Simulation summary

According to DFT (PBEsol), RuCoNiSi6 [No. 156] (+2% uniaxial strain along [1-100]) has a mean atomic volume of 13.5 A^3/atom.
According to PET-OMAD-S (machine-learned potential), Nb2CN [No. 123] has a mean atomic volume of 10.7 A^3/atom.
At the MACE-MPA-0 (machine-learned potential) level, SrClI [F-43m] shows a mean atomic volume of 36.7 A^3/atom.
According to PET-OMat-S (machine-learned potential), Co3IrSi4 [No. 146] has a mean atomic volume of 11.6 A^3/atom.
According to DFT (PBEsol), Hf3Zr2N5 [No. 71] (-1.5% uniaxial strain along [010]) has a mean atomic volume of 11.4 A^3/atom.
At the DFT (PBE) level, Pb2HfTiO6 [No. 123] shows a mean atomic volume of 13.4 A^3/atom.
According to MACE-MPA-0 (machine-learned potential), MoNiSi4 [No. 166] (remark: doubtful: it relaxed to a cell whose proportions differ from the given one's by over 8%) has a mean atomic volume of 14.2 A^3/atom.
At the MACE-MPA-0 (machine-learned potential) level, FePt2Ni [No. 123] shows a mean atomic volume of 13.8 A^3/atom.
At the DFT (PBEsol) level, TiTaMo2 [No. 44] (+3% biaxial strain in the (100) plane) shows a mean atomic volume of 16.5 A^3/atom.
According to DFT (PBE), NdLa [No. 166] (-1.5% biaxial strain in the (0001) plane) has a mean atomic volume of 34.6 A^3/atom.
At the DFT (PBEsol) level, TaNb3Sb4 [No. 25] shows a mean atomic volume of 21.0 A^3/atom.
At the DFT (r2SCAN) level, YIn4N5 [No. 87] shows a mean atomic volume of 13.1 A^3/atom.